Calculated properties

## clean (111) surface of aluminum, surface Al atom (bonded to 6 Al, and to C of the adsorbate; 0.6 Å above the adsorbate-free surface's top heavy atom) beside the adsorbed product of the step GaMe3 → GaMe2* + Me*, 0.91 nm⁻² coverage
r2SCAN+rVV10 results
remark: the product may have lower forms
shortest bond length Al-Al: 2.88 Å
longest bond length Al-Al: 2.89 Å
bond length Al-C (to the adsorbate): 2.01 Å